Computed values

[r²SCAN] CaIrAs in I41md: volume-specific absorption cross-section σ_abs/V of a small sphere in H₂O (400–700 nm) = 19 μm²/μm³, volume-specific absorption cross-section σ_abs/V of a small sphere in H₂O (700–1350 nm) = 7.6 μm²/μm³
[r²SCAN] CrBe12 in I4/mmm: volume-specific absorption cross-section σ_abs/V of a small sphere in H₂O (400–700 nm) = 13 μm²/μm³, volume-specific absorption cross-section σ_abs/V of a small sphere in H₂O (700–1350 nm) = 5.5 μm²/μm³
[r²SCAN] Sc2Co2Sn in Immm: volume-specific absorption cross-section σ_abs/V of a small sphere in H₂O (400–700 nm) = 15 μm²/μm³, volume-specific absorption cross-section σ_abs/V of a small sphere in H₂O (700–1350 nm) = 5.1 μm²/μm³
[r²SCAN] La5CO4 in I4/m: volume-specific absorption cross-section σ_abs/V of a small sphere in H₂O (400–700 nm) = 34 μm²/μm³, volume-specific absorption cross-section σ_abs/V of a small sphere in H₂O (700–1350 nm) = 20 μm²/μm³
[r²SCAN] La3PdZn2 in P4/mmm: volume-specific absorption cross-section σ_abs/V of a small sphere in H₂O (400–700 nm) = 21 μm²/μm³, volume-specific absorption cross-section σ_abs/V of a small sphere in H₂O (700–1350 nm) = 5.6 μm²/μm³
[r²SCAN] W5P4 in I4/m: volume-specific absorption cross-section σ_abs/V of a small sphere in H₂O (400–700 nm) = 11 μm²/μm³, volume-specific absorption cross-section σ_abs/V of a small sphere in H₂O (700–1350 nm) = 4.9 μm²/μm³
[r²SCAN] CaZrPt2 in P4/mmm: volume-specific absorption cross-section σ_abs/V of a small sphere in H₂O (400–700 nm) = 25 μm²/μm³, volume-specific absorption cross-section σ_abs/V of a small sphere in H₂O (700–1350 nm) = 5.7 μm²/μm³
[r²SCAN] LaCuAsP in I4/mmm: volume-specific absorption cross-section σ_abs/V of a small sphere in H₂O (400–700 nm) = 14 μm²/μm³, volume-specific absorption cross-section σ_abs/V of a small sphere in H₂O (700–1350 nm) = 6.4 μm²/μm³